Simulation summary

Within r2SCAN, FeTiN$_2$ (P6$_3$/mmc) is found to have a crystallographic density D$_x$ of 5.74 g cm⁻³, a formation energy ΔE$_{cp}$ relative to the most competing phases of 66 meV/atom and a cohesive energy of 5.71 eV/atom.
Ba2Bi2NiO6 (Ccc2) was studied in r²SCAN+U, where its crystallographic density D$_x$ equals 6.98 g cm⁻³ and its formation energy ΔE$_{cp}$ relative to the most competing phases equals 88 meV/atom.
In the lab, Cs2NaGdCl6 (Fm-3m) shows a density of 3.52 g/cm³. elpasolite Cs$_2$NaGdCl$_6$ was studied in r²SCAN+rVV10, where its crystallographic density D$_x$ equals 3.58 g cm⁻³, its formation energy ΔE$_{cp}$ relative to the most competing phases equals -28 meV/atom and its cohesive energy equals 4.00 eV/atom.
Within r2SCAN, MgPtGe$_2$ (Cmcm) (non-spin-polarized) is found to have a crystallographic density D$_x$ of 8.66 g cm⁻³, a cohesive energy of 4.19 eV/atom and a density of states at the Fermi level of 0.262 per eV per atom.
As measured, CuBr (F-43m) has a density of 5.05 g/cm³. Within r²SCAN+D3, gamma-CuBr (F-43m) is found to have a crystallographic density D$_x$ of 5.38 g cm⁻³.
Within PBE, Mo$_2$Ni$_4$As$_3$ (Amm2) (non-spin-polarized) is found to have a crystallographic density D$_x$ of 8.99 g cm⁻³, a cohesive energy of 4.71 eV/atom and a density of states at the Fermi level of 0.56 per eV per atom.
Cs2SnGeI6 (I4/m) was studied in r²SCAN+rVV10, where its crystallographic density D$_x$ equals 4.65 g cm⁻³ and its formation energy ΔE$_{cp}$ relative to the most competing phases equals 14 meV/atom.
LiLa$_3$NI$_3$ (P-31m) was studied in r²SCAN+rVV10, where its crystallographic density D$_x$ equals 5.90 g cm⁻³ and its cohesive energy equals 4.32 eV/atom.
SrRh$_4$BiAs$_2$ (P4/mmm) was studied in r2SCAN, where its crystallographic density D$_x$ equals 9.00 g cm⁻³, its formation energy ΔE$_{cp}$ relative to the most competing phases equals 63 meV/atom, its cohesive energy equals 4.53 eV/atom and its density of states at the Fermi level equals 0.40 per eV per atom.
Within r²SCAN+rVV10, LiC$_6$Br (P-6) is found to have a crystallographic density D$_x$ of 2.38 g cm⁻³, a cohesive energy of 6.56 eV/atom and a density of states at the Fermi level of 0.004 per eV per atom.
In the lab, LiGaO2 (orthorhombic, class 2mm, Pna21) shows a density of 4.19 g/cm³. LiGaO$_2$ (Cmc2$_1$) was studied in r²SCAN+U, where its crystallographic density D$_x$ equals 5.01 g cm⁻³.
Gd$_2$SnBr$_2$ (P-3m1) was studied in r²SCAN+rVV10, where its crystallographic density D$_x$ equals 6.21 g cm⁻³, its formation energy ΔE$_{cp}$ relative to the most competing phases equals 45 meV/atom, its cohesive energy equals 4.50 eV/atom and its density of states at the Fermi level equals 0.06 per eV per atom.
Within r2SCAN, W$_3$P$_2$ (P-4m2) is found to have a crystallographic density D$_x$ of 13.78 g cm⁻³, a formation energy ΔE$_{cp}$ relative to the most competing phases of 227 meV/atom, a cohesive energy of 6.25 eV/atom and a density of states at the Fermi level of 0.37 per eV per atom.
As measured, BiB3O6 (C2) has a density of 4.896 g/cm³. alpha-BiB3O6 (C2) was studied in r2SCAN, where its crystallographic density D$_x$ equals 4.93 g cm⁻³ and its cohesive energy equals 6.09 eV/atom.
RbAgS (P6$_3$/mmc) was studied in r²SCAN+rVV10, where its crystallographic density D$_x$ equals 4.75 g cm⁻³ and its cohesive energy equals 3.14 eV/atom.
Within r²SCAN+U+rVV10, CoO2 (R-3m) is found to have a crystallographic density D$_x$ of 5.07 g cm⁻³ and a formation energy ΔE$_{cp}$ relative to the most competing phases of 199 meV/atom.